Q: What does WC give for fcc gold (ε_[110] = +2.4%, uniaxial)?
A: The D(E) averaged from about 0.2 eV below to about 0.2 eV above E_F is 0.290 states/eV per atom and the Fermi-surface average of v_F is 13.27 10⁵ m/s.

Q: What does PBEsol+SOC give for Dy2BiO2 (space group I4/mmm) (at 5 GPa)?
A: The D(E) averaged from about 0.2 eV below to about 0.2 eV above E_F is 2.236 states/eV per atom, the highest spin moment of any atom is 4.665 μ_B and the maximum on-site orbital magnetic moment (absolute value) is 2.846 μ_B.

Q: What does HSE06 hybrid DFT give for tetragonal LuZnSn₂ (space group P4/nmm)?
A: The D(E) averaged from about 0.2 eV below to about 0.2 eV above E_F is 0.348 states/eV per atom.

Task: estimate the GAM result for tetragonal CrNi₈ (space group I4/mmm).
Answer: D(E) averaged from about 0.2 eV below to about 0.2 eV above E_F 1.848 states/eV per atom, degree of spin polarisation around E_F -29.33 % and highest spin moment of any atom 2.593 μ_B